Calculated properties

Within HSE06 on r2SCAN geometries, an In atom (neighbours O at 2.15, 2.18, 2.18, 2.26 and 2.30 Å; H at 1.89 Å; nearest metal Ga at 3.02 Å; 1.89 Å from the defect) at interstitial H (charge -1; as H on metal; nearest metals In at 1.9 Å, In at 1.9 Å, Ga at 2.8 Å, Ga at 2.8 Å and Zn at 3.2 Å) in amorphous InGaZnO4 (remark: such values missed their lab check, which had only other elements; a learned potential made the glass; usually not the lowest form at this charge; includes a lasting rearrangement of the glass) is found to have a C_Q(¹¹⁵In) of 118 MHz and an asymmetry parameter of the nuclear quadrupole interaction of 0.10.